| Crystal | Symmetry | Case | Theory | Remark | Result | experiment |
|---|---|---|---|---|---|---|
| ZnPS3 | R-3 | sheet, 2 layers | rev-vdW-DF2 | - | ionization energy 6.22 eV | - |
| YAu6Al | C2/m | - | PET-OMAD-S (machine-learned potential) | - | energy of formation -0.46 eV/atom | - |
| MnFe₃PtNi₃(110) | P4mm | 7.3 Å film | hybrid DFT (HSE06) | - | work function 4.41 eV | - |
| TaPd2Cu | I4/mmm | - | DFT (r2SCAN) | - | density of states within about 0.2 eV of the Fermi level 0.490 states/eV per atom; mean Fermi velocity 2.735 10⁵ m/s | - |
| TiIr | P4/mmm | - | hybrid DFT (HSE06) | - | theoretical band gap 0.00 eV | TiIr (phase not stated): band gap 0 eV (a metal, no gap) |
| Y₂IrGa | P4/mmm | neutral Ir monovacancy, 32-atom cell | DFT-PBEsol | - | mean outward shift of the defect site's first shell of neighbours -0.012 Å; largest shift of a host atom 0.048 Å | - |
| NaNiO₂ | Pmmn | - | DFT (LDA) | doubtful: it includes the strain energy of another functional's geometry | energy of formation -1.37 eV/atom | - |
| Sr₄IrS₆ | R3̄c | - | DFT (LDA) | doubtful: the average over energy may be far from the value at the Fermi level itself, and can even change the other way | density of states within about 0.4 eV of the Fermi level 0.554 states/eV per atom | - |
| Co₃AgCu₂ | P3m1 | - | DFT (r2SCAN) | - | volume 12.2 Å³/atom | - |
| MoMnIrSi | F-43m | (110) surface, 4.2 Å film | SevenNet-l3i5 (machine-learned potential) | - | surface energy 1.88 J/m2 | - |
| HfTi₄C₅ | C2/m | - | HISS | - | density of states within about 0.2 eV of the Fermi level 0.084 states/eV per atom | - |
| Sc₂InAlN₄(110) | P4mm | 11.1 Å film | r2SCAN+D3(BJ) | - | electron affinity 2.87 eV | - |